Computed values

We ran r²SCAN+U on NiMnPtO5 (nickel manganese platinum oxide) [P-1] and found that its magnetization M is 0.0 μB per atom.
When Ge2Sb4Te3 [P-3m1] is calculated with r²SCAN+D4, the magnetization M is 0.0 μB per atom.